First-principles data

When the gas-phase dissociative electron attachment e⁻ + Al(EtCp)Me → Al(EtCp) + CH3⁻ is calculated with r2SCAN-D4//ωB97X-D3(BJ) (remark: not checked against measurements), the 0 K thermochemical threshold energy is 1.28 eV.
We ran r2SCAN+rVV10 on one N2 molecule in amorphous organosilicate dielectric (SiCOH) containing one -CH3 group per silicon atom (simulated as Si22C22O33H66) (most stable site in a single supercell, center 2.29 Å from the nearest unperturbed host atom, shortest guest–host distance d(N–H) = 2.69 Å, static) (remark: the glass is a bond-switching model) and found that its highest harmonic vibrational wavenumber of the guest in the rigid glass is 2490 cm^-1, its guest harm. vib. freq. (2nd highest, glass fixed) is 100 cm^-1, its 3rd highest harmonic vibrational wavenumber of the guest in the rigid glass is 80 cm^-1, its 4th highest harmonic eigenfrequency of the guest with the glass immobilised is 70 cm^-1, its 5th highest harmonic eigenfrequency of the guest with the glass immobilised is 50 cm^-1 and its 6th highest harmonic eigenfrequency of the guest with the glass immobilised is 40 cm^-1.
When the reaction O-H* + HfCp(NMe2)3 → O-Hf(NMe2)3* + CpH (HfCp(NMe2)3 = (cyclopentadienyl)tris(dimethylamido)hafnium) on amorphous HfO2 with 6.7 OH per nm² (1.19 nm² cell) is calculated with HSE06-D3(BJ)//r2SCAN+rVV10 (remark: not checked against measurements; one patch of a glass that a learned potential made), the net reaction energy with reactants and products at infinite separation and the surface annealed is -0.93 eV.
We ran r2SCAN with semicore states on an In atom (bonded to 5 O at 2.02 to 2.21 Å) in amorphous multicomponent oxide with In, Ga and Zn cations in a mole ratio of 3:1:2 (defect-free, melt-quenched sample 5) (remark: such values missed their lab check, which had only other elements; a learned potential made the glass) and found that its C_Q(¹¹⁵In) is 155 MHz.
We ran PBEsol + transition-state theory with r2SCAN vibrations on the Si adatom on Si/Ti-terminated C54 TiSi2(100) (ideal cut, with a the shortest axis and c the longest) (remark: the same calculation in r2SCAN missed its lab check on pure metals' adatoms; a lower path may exist; this ideal face wouldn't be stable in equilibrium; the path runs obliquely to this direction) and found that its log10 of the defect diffusivity along [0-11] in cm²/s at 300 °C is -12.2.
When the aqueous SiF3-OSi(OSiH3)3 + HF reaction (Si–O cleavage, SiO2 cluster model) (3 extra explicit H2O, [etchant] = 1 M, associative pathway) is calculated with ωB97M-V/C-PCM//B3LYP-D4 (remark: this method missed its lab check), the free energy of activation ΔG_act (25 °C, max. rise from reactants or any prior minimum) is 39.7 kJ mol⁻¹ and the log10(k_Eyring/s⁻¹) per bond at 25 °C with 1 mol/L etchant is 5.8.
When the band of the symmetric C-H stretch of CH3 bonded to Si (one mode per cell) at the reacting site after the step SiH3CH3(g) → SiH2CH3* + H* (at neighbouring atoms of two dimers in one row (bare Si and bare Ge)) on silicon (001) (clean, 2x1 reconstruction) (2.4 nm² per periodic cell) is calculated with rev-vdW-DF2 (remark: the product may have lower forms), the harmonic vibrational wavenumber ν̃ is 2921 cm^-1.
When the polar Pca2₁ phase of Hf0.5Zr0.5O2 with 3.12 cat.% Ce (fully relaxed (zero stress), one Zr16Hf15CeO64 SQS realization, single ferroelectric domain, Voigt axes 1 ∥ long lattice vector and 3 ∥ P counted from fluorite) is calculated with r2SCAN+rVV10 (remark: not checked against measurements), the stiffness matrix element C44 is 92 GPa, the stiffness matrix element C55 is 92 GPa and the stiffness matrix element C66 is 130 GPa.
We ran HSE06 on r2SCAN geometries on a Zn atom (bonded to 4 O; to 5 O without the defect; 2.29 Å from the defect) at an O vacancy holding two H (charge 0; as two H on metals; the missing O was bonded to 2 Ga and 2 Zn; nearest metals Zn at 1.8 Å, Ga at 2.0 Å, Ga at 2.1 Å, Zn at 2.3 Å and Ga at 3.3 Å) in amorphous Ga-Zn-O with Ga:Zn = 5:1 (remark: such values missed their lab check; a learned potential made the glass) and found that its ⁶⁷Zn quadrupolar coupling constant C_Q is -20.5 MHz.
When substitutional Co solute on the Ru site at a coherent (10-12) twin boundary in Ru (P63/mmc) is calculated with DFT (r2SCAN), the Bader charge of Co on the tighter site in the fault plane is 0.17 e, the shortest Co–neighbor bond length on the tighter site in the fault plane is 2.493 Å, the Bader charge on Co in the bulk-like region far from the fault is 0.20 e, the Co nearest-neighbour distance far from the fault plane is 2.621 Å and the relaxation volume at a bulk-like site far from the fault plane is -2.3 Å³.
We ran scalar-relativistic CCSD(T) on an isolated pair of neutral He and Bi atoms (lowest electronic state found, relative to the separate atoms) (remark: not checked against measurements) and found that its interaction energy at a separation of 0.1 Å is 10044.0 eV, its interaction energy at a separation of 0.125 Å is 6829.3 eV, its interaction energy at a separation of 0.15 Å is 4852.1 eV, its interaction energy at a separation of 0.2 Å is 2708.2 eV, its interaction energy at a separation of 0.25 Å is 1685.6 eV and its interaction energy at a separation of 0.3 Å is 1124.8 eV.
We ran rev-vdW-DF2 on CCCCC(ads) → CCCC(ads) + C(ads) on Al-terminated Al3Ta(110) and found that its carbon–carbon distance in the transition structure (bond being broken) is 2.28 Å, its imaginary frequency of the transition state (magnitude, rigid slab) is 321 cm^-1, its net Bader charge of the adsorbate at the transition state is -6.47 e and its E_ZPE(TS) − E_ZPE(IS) is -0.04 eV.